Calculated properties

fcc Ag(100)/cubic Ge(100) by r2SCAN+rVV10 -> closest atomic contact across the interface 2.66 angstrom, interface dipole potential step ΔV -0.271 eV
L10 MnPt(110)/orthorhombic V₂MoO₈(010) by r2SCAN+rVV10 -> closest atomic contact across the interface 1.95 angstrom, interface dipole potential step ΔV -1.44 eV
R-3m Al4C3(0001) on Fd-3m C(111) by r2SCAN+rVV10 -> closest atomic contact across the interface 1.88 angstrom
B2 TiTc(111)/trigonal TiS₂(0001), fit 2 by r2SCAN+rVV10 -> closest atomic contact across the interface 2.27 angstrom, interface dipole potential step ΔV -1.58 eV
cubic C(111)/trigonal SnSe₂(0001) by r2SCAN+rVV10 -> closest atomic contact across the interface 2.05 angstrom
Pmn21 Cu2CdSiSe4(010) on Fd-3m Si(111) by r2SCAN+rVV10 -> closest atomic contact across the interface 2.26 angstrom
cubic ZrB₁₂(100)/trigonal BaMg₂P₂(0001) by r2SCAN+rVV10 -> closest atomic contact across the interface 1.96 angstrom, interface dipole potential step ΔV 2.05 eV
hexagonal Tb(0001)/tetragonal InGaSb₂(112) [zincblende (110)] by r2SCAN+rVV10 -> closest atomic contact across the interface 2.85 angstrom, interface dipole potential step ΔV -0.877 eV
cubic HoTl(110)/orthorhombic SrV₂O₆(101) by r2SCAN+rVV10 -> closest atomic contact across the interface 2.05 angstrom, interface dipole potential step ΔV -0.133 eV
P31c Ge3N4(10-10) on P41212 SiO2(100) by r2SCAN+rVV10 -> closest atomic contact across the interface 1.74 angstrom
cubic Ir(110)/α-SrTa₂O₆(100) by r2SCAN+rVV10 -> closest atomic contact across the interface 2.00 angstrom, interface dipole potential step ΔV 0.689 eV
F-43m BAs(111)B on P63/mmc WSe2(0001) by r2SCAN+rVV10 -> closest atomic contact across the interface 3.66 angstrom
tetragonal WSi₂(110)/orthorhombic SrBi₂Ta₂O₉(100) by r2SCAN+rVV10 -> closest atomic contact across the interface 1.73 angstrom, interface dipole potential step ΔV 0.789 eV
α-SnWO₄(010)/trigonal SiO₂(101̄0) by r2SCAN+rVV10 -> closest atomic contact across the interface 1.65 angstrom
hexagonal LaGa₂(101̄2)/chalcopyrite ZnSnSb₂(110) by r2SCAN+rVV10 -> closest atomic contact across the interface 2.46 angstrom, interface dipole potential step ΔV -1.78 eV
hexagonal AlN(112̄0)/cubic SrO(100) by r2SCAN+rVV10 -> closest atomic contact across the interface 1.96 angstrom